First-principles data

1. Cu2CdGeTe3S in Cm: r²SCAN+rVV10 hole mass (normal to the bc plane) 0.15 m_e, hole mass (along c) 1.2 m_e, hole mass (along b) 1.4 m_e
2. Fr2NbF6 in C2/m: DFT (r2SCAN) hole mass (along b) 19 m_e
3. In2S3 (indium sulphide) in #36: r²SCAN+rVV10 hole mass (along b) 0.54 m_e, hole mass (along a) 1.1 m_e, hole mass (along c) 2.6 m_e
4. HgLi2GeO4 in #121: DFT (r2SCAN) hole mass (in the ab plane) 1.5 m_e, hole mass (along c) 4.6 m_e
5. Ba3Mg2Bi4 in C2/m: r²SCAN+rVV10 hole mass (at 4° from [10−1]) 0.29 m_e, hole mass (along b) 0.38 m_e, hole mass (at 17° from [101]) 1.4 m_e
6. Na2SrPuF8 (sodium strontium plutonium fluoride) in #119: DFT (r2SCAN) hole mass (along c) 18 m_e
7. YRhO3 in Pnma: DFT (r2SCAN) hole mass (along b) 1.7 m_e, hole mass (along a) 2.9 m_e, hole mass (along c) 3.9 m_e
8. Cs3TcF7 (cesium technetium fluoride) in #127: DFT (r2SCAN) hole mass (along c) 37 m_e
9. Li3Cu3Ta2S8 (lithium copper tantalum sulfide) in #23: DFT (r2SCAN) hole mass (along a) 0.90 m_e, hole mass (along c) 25 m_e
10. SnNb2O6 in R3: DFT (r2SCAN) hole mass (along c) 1.2 m_e
11. C10H9Cl2HgN3 in #2: r²SCAN+rVV10 hole mass (at 4° from a) 2.2 m_e, hole mass (at 21° from c) 5.2 m_e, hole mass (normal to the ac plane) 24 m_e
12. KSn2MoF8 (potassium tin molybdenum fluoride) in #2: r²SCAN+U hole mass (at 8° from c) 1.3 m_e, hole mass (at 19° from the normal to the bc plane) 1.8 m_e, hole mass (at 22° from b) 9.3 m_e